Formula	Space group	Case	Method	Phononic part of the thermal conductivity for heat flow along the crystallographic a axis [W m⁻¹ K⁻¹]	κ_ph ∥ b [W m⁻¹ K⁻¹]	c-axis phonon thermal conductivity k_ph [W m⁻¹ K⁻¹]
defect stannite zinc gallium selenide	I-42m, #121	temperature: 600 K	r2SCAN	4.6	4.6	4.0